First-principles data

Compound	Space group	Case	Theory	Remark	Formation enthalpy [eV]
orthorhombic AlZr2HfC4	Pmmm	Zr_Hf^{×}, 32-atom cell, chemical potentials of the pure elements	DFT-LDA	doubtful: it includes the strain energy of another functional's geometry	0.09